DFT results

| Crystal | Symmetry | Case | Functional | Remark | Result |
|---|---|---|---|---|---|
| tetragonal Ca2Pd9Bi | P4/mmm | neutral v_Pd (site 2 of 4), calculated in a cell of 24 atoms | HSE06 hybrid DFT | - | density of states within about 0.4 eV of the Fermi energy 0.320 states/eV per atom |
| MnP-type WP | Pnma | Br substituting for P, 1 in 16 | r²SCAN+D3(BJ) | - | density of states within about 0.4 eV of the Fermi energy 0.482 states/eV per atom |
| tetragonal ordered Mg3In0.75Ga0.25 | P4/mmm | Au_Mg (site 4 of 5), substituted fraction x = 1/48 | HSE06 hybrid DFT | - | density of states within about 0.4 eV of the Fermi energy 0.331 states/eV per atom |
| tetragonal Ta3Mo2 | I4/mmm | neutral v_Mo, calculated in a cell of 25 atoms | DFT (PBEsol) | - | density of states within about 0.4 eV of the Fermi energy 0.896 states/eV per atom |
| monoclinic ordered Ba0.25Ca0.75Al2 | Cm | Sn_Al (site 2 of 4), substituted fraction x = 1/24 | DFT-LDA | - | density of states within about 0.4 eV of the Fermi energy 0.516 states/eV per atom |
| tetragonal TaCoAl5 | P4/mmm | - | HSE06 hybrid DFT | - | density of states within about 0.4 eV of the Fermi energy 0.361 states/eV per atom |
| tetragonal HfZr2TiN4 | I-4m2 | - | r²SCAN+rVV10 | - | density of states within about 0.4 eV of the Fermi energy 0.391 states/eV per atom |
| monoclinic Y2IrSi2 | C2/m | - | v2-sregTM | - | density of states within about 0.4 eV of the Fermi energy 0.591 states/eV per atom |
| SrPd4Ag | F-43m | neutral Pd vacancy, 24-atom cell | OFR2 | - | density of states within about 0.4 eV of the Fermi energy 0.641 states/eV per atom |
| purple gold (AuAl2) | - | W_Al, substituted fraction x = 1/16 | r2SCAN meta-GGA | - | density of states within about 0.4 eV of the Fermi energy 0.255 states/eV per atom |
| trigonal Hf4TaSe10 | P-3m1 | neutral v_Se (site 2 of 5), calculated in a cell of 45 atoms | HSE12s | - | density of states within about 0.4 eV of the Fermi energy 0.291 states/eV per atom |
| monoclinic Ca3Mg2Ag | C2/m | neutral H_i, calculated in a cell of 36 atoms | optB88-vdW | - | density of states within about 0.4 eV of the Fermi energy 0.702 states/eV per atom |
| tetragonal Mg2Co2Ge | P4/mbm | In_Ge, In doping level: 12.5% | r2SCAN meta-GGA | doubtful: the cells may be in different spin or electronic states, so their differences needn't come from the stated change | density of states within about 0.4 eV of the Fermi energy 0.506 states/eV per atom; DOS spin polarization near EF 4.84 %; total magnetic moment per cell 1.73 Bohr magnetons; maximum local spin moment 1.397 Bohr magnetons |
| tetragonal VCrPt6 | P4/mmm | - | DFT-LDA | - | density of states within about 0.4 eV of the Fermi energy 0.966 states/eV per atom; DOS spin polarization near EF 53.23 %; maximum local spin moment 2.850 Bohr magnetons; orbital magnetic moment μL of the most magnetic species 0.136 Bohr magnetons; mixing enthalpy with respect to Pm-3m VPt3 and Pm-3m CrPt3 -18.82 meV per atom |
| CuI3 | P-1 | neutral O interstitial, 32-atom cell | DFT (PBEsol) | - | density of states within about 0.4 eV of the Fermi energy 0.517 states/eV per atom |
| monoclinic Zr10AlSnSb4 | C2 | neutral Zr_Sb, calculated in a cell of 32 atoms | DFT-LDA | - | density of states within about 0.4 eV of the Fermi energy 0.825 states/eV per atom |